First-principles data

## monoclinic In5BAs6 in Pm, no. 6, +2% biaxial strain in the (001) plane
DFT-r2SCAN results
optical reflectance for 589 nm light: 37.22 %
n(589 nm): 3.735
optical constant k at λ = 589 nm: 1.173
n(193 nm): 1.203
optical constant k at λ = 193 nm: 2.435

## trigonal ordered Ge0.5Sn0.5STe in P-3m1, no. 164
r²SCAN+D3(BJ) results
optical reflectance for 589 nm light: 34.82 %
n(589 nm): 2.997
optical constant k at λ = 589 nm: 1.555
n(193 nm): 1.336
optical constant k at λ = 193 nm: 2.278

## orthorhombic GaIn5As3Sb3 in Pmm2, no. 25, -0.75% biaxial strain in the (100) plane
DFT-r2SCAN results
optical reflectance for 589 nm light: 38.88 %
n(589 nm): 3.963
n(193 nm): 0.957
optical constant k at λ = 193 nm: 2.250

## KNaLiCu3P2 in R3m
DFT-PBEsol results
remark: doubtful
optical reflectance for 589 nm light: 38.65 %
optical constant k at λ = 589 nm: 1.704

## tetragonal Co3NbGe2 in P4/mmm, no. 123
DFT-PBEsol results
optical reflectance for 589 nm light: 54.94 %
n(589 nm): 3.372
optical constant k at λ = 589 nm: 3.290
n(193 nm): 1.801
optical constant k at λ = 193 nm: 2.991

## tetragonal Al5TaTi4 in P4/mmm, no. 123
DFT-r2SCAN results
optical reflectance for 589 nm light: 51.07 %
n(589 nm): 2.877
optical constant k at λ = 589 nm: 2.913
n(193 nm): 2.133
optical constant k at λ = 193 nm: 2.723

## cubic TiPbSe3 in Pm-3m, no. 221
DFT-r2SCAN results
optical reflectance for 589 nm light: 52.03 %
n(589 nm): 2.517
optical constant k at λ = 589 nm: 2.936

## trigonal Al6N2P3As in P3m1, no. 156, at 2 GPa
GAM results
optical reflectance for 589 nm light: 24.48 %
n(589 nm): 2.954
optical constant k at λ = 589 nm: 0.103
n(193 nm): 1.885
optical constant k at λ = 193 nm: 2.532

## tetragonal NiMn4Nb5 in P4/mmm, no. 123
DFT-r2SCAN results
optical reflectance for 589 nm light: 60.40 %
n(589 nm): 4.899
optical constant k at λ = 589 nm: 3.832
n(193 nm): 0.797
optical constant k at λ = 193 nm: 2.851

## trigonal Al2MgGeO6 in P-3m1, no. 164, on the lattice of MgAl2SnO6
rev-vdW-DF2 results
optical reflectance for 589 nm light: 8.608 %
n(589 nm): 1.825
optical constant k at λ = 589 nm: 0.086
n(193 nm): 2.123
optical constant k at λ = 193 nm: 0.315

## monoclinic BiIn2LaSe4 in P2/m, no. 10, +2.4% biaxial strain in the (010) plane
DFT-PBEsol results
optical reflectance for 589 nm light: 48.23 %
n(193 nm): 0.842
optical constant k at λ = 193 nm: 1.790

## 2H-tungsten telluride in P63/mmc, no. 194, -1.5% uniaxial strain along [11-20]
r²SCAN+rVV10 results
optical reflectance for 589 nm light: 42.43 %
n(589 nm): 4.414
optical constant k at λ = 589 nm: 1.166
n(193 nm): 1.387
optical constant k at λ = 193 nm: 2.159

## trigonal CuAgF6 in P312, no. 149
DFT-PBEsol results
optical reflectance for 589 nm light: 56.81 %
n(589 nm): 1.383
optical constant k at λ = 589 nm: 2.670
n(193 nm): 0.927
optical constant k at λ = 193 nm: 0.137

## tetragonal ordered TaMo0.5W0.5Co4 in P-4m2, no. 115
MS2 results
optical reflectance for 589 nm light: 61.99 %
n(589 nm): 2.748
optical constant k at λ = 589 nm: 3.856
n(193 nm): 1.175
optical constant k at λ = 193 nm: 2.495

## monoclinic Ag2AuTe2 in C2/m, no. 12, +2.4% biaxial strain in the (010) plane
mBEEF results
optical reflectance for 589 nm light: 49.23 %
n(589 nm): 3.015
optical constant k at λ = 589 nm: 2.763
n(193 nm): 1.276
optical constant k at λ = 193 nm: 1.722

## cubic PtSbS in P213, no. 198, at 4 GPa
MS-PBEl results
optical reflectance for 589 nm light: 38.74 %
n(589 nm): 3.542
optical constant k at λ = 589 nm: 1.580
n(193 nm): 1.843
optical constant k at λ = 193 nm: 2.177

## La2Ag3AlSn4 in P-4m2
mTASK results
optical reflectance for 589 nm light: 52.35 %
n(589 nm): 3.490
optical constant k at λ = 589 nm: 3.023
n(193 nm): 1.100
optical constant k at λ = 193 nm: 1.966

## cubic cobalt in Pm-3n, no. 223
DFT-r2SCAN results
optical reflectance for 589 nm light: 59.51 %
n(589 nm): 2.296
optical constant k at λ = 589 nm: 3.438
n(193 nm): 1.290
optical constant k at λ = 193 nm: 1.405
observed: Co (P63/mmc): refractive index = 5.65 (at 2200 nm)

## Ti2Co4GaAl in P4/mmm
DFT-PBEsol results
optical reflectance for 589 nm light: 55.68 %
n(193 nm): 1.508

## Ca2RhZnO6 in C2/m, at 5 GPa
DFT-PBEsol results
optical reflectance for 589 nm light: 16.83 %
n(589 nm): 1.644
optical constant k at λ = 589 nm: 0.957
n(193 nm): 1.667
optical constant k at λ = 193 nm: 0.718

## tetragonal GaAl4N4As in I-4m2, no. 119, +3% uniaxial strain along [001]
MVS results
remark: doubtful
optical reflectance for 589 nm light: 5.085 %
n(589 nm): 1.541

## Ti2TaVN2 in P4mm, -1% biaxial strain in the (100) plane
DFT-r2SCAN results
optical reflectance for 589 nm light: 54.08 %
n(589 nm): 2.855
optical constant k at λ = 589 nm: 3.163
n(193 nm): 1.715
optical constant k at λ = 193 nm: 2.342

## Al2GaSb2As in I4mm
rMS-RPBEl results
optical reflectance for 589 nm light: 68.58 %
n(589 nm): 3.996
optical constant k at λ = 589 nm: 5.090
n(193 nm): 0.683
optical constant k at λ = 193 nm: 2.450

## Ni3In2Se2 in R-3m
DFT-r2SCAN results
optical reflectance for 589 nm light: 44.18 %
n(589 nm): 3.047
optical constant k at λ = 589 nm: 2.336
n(193 nm): 1.498
optical constant k at λ = 193 nm: 2.445

## cubic germanium monotelluride in Fm-3m, no. 225
r²SCAN+rVV10 results
optical reflectance for 589 nm light: 77.95 %
optical constant k at λ = 589 nm: 6.276
n(193 nm): 1.874
optical constant k at λ = 193 nm: 1.475
observed: GeTe (R3m): refractive index = 6 (polycrystal, 298 K, zero-frequency limit, electronic part only)

## tetragonal PdNiSi2 in P4mm, no. 99
DFT-r2SCAN results
optical reflectance for 589 nm light: 51.95 %
n(589 nm): 3.478
optical constant k at λ = 589 nm: 2.983
n(193 nm): 1.669
optical constant k at λ = 193 nm: 2.349

## monoclinic copper germanium sulfide in Cm, no. 8, Cm order
DFT-PBEsol results
remark: doubtful: it relaxed to a cell whose proportions differ from the given one's by over 8%
optical reflectance for 589 nm light: 29.38 %
n(589 nm): 3.003
optical constant k at λ = 589 nm: 0.993
n(193 nm): 2.262
optical constant k at λ = 193 nm: 1.901

## tetragonal Ti4N5 in I4/m, no. 87, +5.4% shear strain between [110] and [001]
MVS results
optical reflectance for 589 nm light: 38.80 %
n(589 nm): 3.589
optical constant k at λ = 589 nm: 1.550
n(193 nm): 2.163
optical constant k at λ = 193 nm: 1.924

## orthorhombic ordered Sn0.5Si0.5C3 in Amm2, no. 38, -1% uniaxial strain along [010]
r²SCAN+rVV10 results
remark: doubtful: the k-mesh, or the interpolation on it, may be too coarse
optical reflectance for 589 nm light: 14.43 %
n(589 nm): 1.674
optical constant k at λ = 589 nm: 0.821

## tetragonal CoCuLuBaO5 in P4mm, no. 99
MVS results
optical reflectance for 589 nm light: 15.92 %
n(589 nm): 2.096
optical constant k at λ = 589 nm: 0.621
n(193 nm): 2.110
optical constant k at λ = 193 nm: 0.591

## cubic SnHf3 in Pm-3m, no. 221
MVS results
optical reflectance for 589 nm light: 56.50 %
n(589 nm): 1.978
optical constant k at λ = 589 nm: 3.053
n(193 nm): 2.240
optical constant k at λ = 193 nm: 2.105

## monoclinic HgCd5O6 in C2/m, no. 12
LAK results
optical reflectance for 589 nm light: 20.41 %
n(589 nm): 2.572
optical constant k at λ = 589 nm: 0.407
n(193 nm): 1.905
optical constant k at λ = 193 nm: 0.963